{"compound": "2H-AgGaO2", "space_group": "P63/mmc", "method": "GW (G0W0 from PBEsol)", "theoretical VBM–CBM gap [eV]": 1.65, "observed": "AgGaO2 (α, delafossite, R-3m): band gap = 2.38 eV"}
{"compound": "niobium oxide Nb2O5", "space_group": "Pbam", "method": "HSE06@PBE", "theoretical VBM–CBM gap [eV]": 4.53, "observed": "Nb2O5 (orthorhombic, Pbam): band gap = 3.5 eV"}
{"compound": "ordered AlSe0.5S0.5", "space_group": "Pmn21", "system": "ε_[001] = -0.5%, uniaxial", "method": "GW (G0W0 from PBE)", "theoretical VBM–CBM gap [eV]": 2.64}
{"compound": "zirconium selenide ZrSe2", "system": "freestanding sheet", "method": "DFT-PBEsol", "remark": "doubtful", "theoretical VBM–CBM gap [eV]": 0.32}